Calculated properties

DFT (PBEsol) gives a nanosheet of ZrSSe (remark: doubtful) an electron affinity of 5.18 eV.
rSCAN gives a sheet of Mo2Te3S (remark: doubtful) an electron affinity of 3.66 eV.
DFT (PBEsol) gives a nanosheet of Sn3SSe5 (ε_biax = +2% in plane) (remark: doubtful) an electron affinity of 5.31 eV.
DFT (PBE) gives a nanosheet of MoWSe4 (uniaxial strain εyy = +2.25%, y in-plane and ⊥ shortest lattice vector) an electron affinity of 3.90 eV.
DFT (PBEsol) gives a nanosheet of tungsten disulfide an electron affinity of 3.80 eV.
DFT (LDA) gives a nanosheet of calcium chloride (uniaxial strain εyy = +3%, y in-plane and ⊥ shortest lattice vector) an electron affinity of 2.63 eV.
DFT (PBEsol) gives a nanosheet of BiSnSbSe4 (remark: doubtful) an electron affinity of 5.04 eV.
DFT (PBE) gives a sheet of Zr2SSe3 an electron affinity of 5.20 eV.
HSE06@PBE predicts that a nanosheet of gallium(II) sulfide (uniaxial strain εyy = -0.8%, y in-plane and ⊥ shortest lattice vector) has an electron affinity of 3.55 eV.
PBE0@PBE gives a nanosheet of aluminium chloride (ε_biax = -1% in plane) an electron affinity of 1.36 eV.
hybrid DFT (HSE06) gives a sheet of ScBiSe2Te (remark: doubtful) an electron affinity of 4.66 eV.
HSEsol gives a sheet of CuF2 an electron affinity of 5.25 eV.